Calculated properties

We ran r²SCAN+rVV10 on Cu$_{2}$GaBSe$_{4}$ (space group I$\bar{4}$, #82) and found that its density is 5.70 g/cm3, its energy relative to the most stable decomposition products is 29 meV per atom and its atomisation energy per atom is 3.92 eV per atom. We ran an estimate of the branch point (r²SCAN+U+rVV10) on NiSb$_{2}$O$_{4}$ (space group P4$_{2}$/mbc, #135) (remark: by a rule for s and p bands) and found that its E$_{BP}$ − E$_{VBM}$ is 1.38 eV. We ran r²SCAN+rVV10 on Mg$_{4}$ZnSe$_{5}$ (space group R3m, #160) (remark: no self-trapped carrier was found) and found that its self-trapping energy of the hole polaron is 0.00 eV. When Ba$_{2}$CdO$_{3}$ (space group Immm, #71) is calculated with DFT-r2SCAN, the total magnetic moment per atom is 0.00 μB per atom. When the (10-12) surface of LuAuGe (space group P63mc) is calculated with DFT-r2SCAN, the specific surface energy is 1.19 J m-2. We ran band alignment (HSE06, as a correction to r²SCAN+rVV10) on the (001) face of antimony oxybromide (SbOBr) (space group P4/nmm, #129) and found that its band-edge margin for hydrogen production at pH 7 with the HSE06 hybrid functional is -0.71 eV, its VBM offset below the O₂/H₂O redox level at pH 7 (HSE06) is 1.71 eV and its min(HER margin, OER margin) at pH = 7 (HSE06, most stable surface) is -0.71 eV. When Hf$_{2}$NbGe$_{2}$ (space group P4/mbm, #127) is calculated with r²SCAN+rVV10, the bulk modulus K is 162 GPa. When a magnesium self-interstitial in Ag$_{2}$MgGeO$_{4}$ (space group I$\bar{4}$, #82) is calculated with a hydrogen-like model (on r²SCAN's band mass) (remark: a hydrogen-like estimate), the donor transition level below the conduction band minimum is 0.05 eV and the trap depth of the deepest defect level, relative to the nearest band edge is 0.19 eV. When Zr$_{4}$Fe$_{4}$Ge$_{7}$ (space group I4/mmm, #139) is calculated with DFT-r2SCAN, the total magnetic moment per atom is 0.00 μB per atom. We ran a fit to the RPA's screening (on r²SCAN's bands) on MgCdZn$_{2}$Te$_{4}$ (space group I$\bar{4}$, #82) and found that its range-separation parameter is 1.13 Å⁻¹. We ran DFT-r2SCAN on the (130) surface of SrPdGa2 (space group Cmcm) and found that its electron work function is 3.45 eV. We ran DFT-r2SCAN on a neutral oxygen monovacancy in SrGa$_{4}$O$_{7}$ (space group C2/c, #15) (O-rich) and found that its E$_{form}$ is 3.98 eV.